Calculated properties

tetragonal LiBa2SbO [P4/mmm] was studied in DFT (PBEsol), where its elastic stiffness constant C44 equals 39.41 GPa, its VRH Poisson's ratio equals 0.230, its speed of sound (longitudinal, polycrystalline) equals 4.001 km s⁻¹, its polycrystalline transverse sound velocity equals 2.368 km s⁻¹ and its ΘD (elastic) equals 262.5 K. tetragonal CdHgZn2Te4 [I-4] was studied in PET-OMat-S (machine-learned potential), where its elastic stiffness constant C44 equals 24.00 GPa, its VRH Poisson's ratio equals 0.301, its speed of sound (longitudinal, polycrystalline) equals 3.182 km s⁻¹, its polycrystalline transverse sound velocity equals 1.698 km s⁻¹ and its ΘD (elastic) equals 176.3 K. Within SevenNet-0+D3(BJ) (machine-learned potential), tetragonal BaTaNO2 [P4mm] is found to have an elastic stiffness constant C44 of 97.01 GPa, a VRH Poisson's ratio of 0.246, a speed of sound (longitudinal, polycrystalline) of 5.667 km s⁻¹, a polycrystalline transverse sound velocity of 3.287 km s⁻¹ and a ΘD (elastic) of 449.4 K. Within MACE-MPA-0 (machine-learned potential), rhombohedral In2Ga3As3Sb2 [R3m] is found to have an elastic stiffness constant C44 of 18.83 GPa, a VRH Poisson's ratio of 0.303, a hardness (Vickers, empirical estimate) of 3.206 GPa, a speed of sound (longitudinal, polycrystalline) of 3.779 km s⁻¹, a polycrystalline transverse sound velocity of 2.009 km s⁻¹ and a ΘD (elastic) of 218.5 K. tetragonal Ti2RuZn [P4/mmm] was studied in PET-OMAD-S (machine-learned potential), where its elastic stiffness constant C44 equals 80.24 GPa, its VRH Poisson's ratio equals 0.292, its speed of sound (longitudinal, polycrystalline) equals 5.783 km s⁻¹, its polycrystalline transverse sound velocity equals 3.134 km s⁻¹ and its ΘD (elastic) equals 426.3 K. tetragonal Hf2MnFeRu4 [I4/mmm] was studied in PET-OMat-S (machine-learned potential), where its elastic stiffness constant C44 equals 109.1 GPa, its VRH Poisson's ratio equals 0.297, its speed of sound (longitudinal, polycrystalline) equals 5.277 km s⁻¹, its polycrystalline transverse sound velocity equals 2.836 km s⁻¹ and its ΘD (elastic) equals 380.2 K. Within PET-OMat-S (machine-learned potential), tetragonal K2HgSe2 [I4/mmm] is found to have an elastic stiffness constant C44 of 1.51 GPa, a VRH Poisson's ratio of 0.342, a speed of sound (longitudinal, polycrystalline) of 2.317 km s⁻¹, a polycrystalline transverse sound velocity of 1.135 km s⁻¹ and a ΘD (elastic) of 111.3 K. Within PET-MAD-S 1.6 (machine-learned potential), Bi3Sb2S [P-3m1] is found to have an elastic stiffness constant C44 of 33.97 GPa, a VRH Poisson's ratio of 0.323, a speed of sound (longitudinal, polycrystalline) of 3.355 km s⁻¹, a polycrystalline transverse sound velocity of 1.714 km s⁻¹ and a ΘD (elastic) of 184.7 K.